Calculated properties

| Formula | Case | Method | Remark | Result |
|---|---|---|---|---|
| amorphous HfO2 with 6.7×10¹⁴ OH/cm² | reaction PCl3 → PCl2* + Cl*, lateral cell area: 1.19 nm² | r2SCAN+rVV10 | an unconfirmed saddle; one patch of a glass that a learned potential made; other bonds change too | Bader charge on the reacting Hf atom in the transition state 2.68 e; Bader charge on the reacting O atom in the transition state -1.26 e; Bader charge on the reacting P atom in the transition state 1.55 e; Bader charge on the reacting Cl atom in the transition state -0.55 e |
| amorphous SiO2 with 4.1×10¹⁴ OH/cm² | reaction O-H* + HfI4 → O-HfI3* + HI at a full inhibitor layer of bis(dimethylamino)dimethylsilane (bound by SiMe2(NMe2)2 + H* → SiC4H12N* + C2H7N; 2.1 per nm²), lateral cell area: 1.45 nm² | r2SCAN+rVV10 | one patch of a glass that a learned potential made; the slab has a lower form | Bader charge on the reacting Hf atom in the transition state 2.27 e; Bader charge on the reacting I atom in the transition state -0.26 e |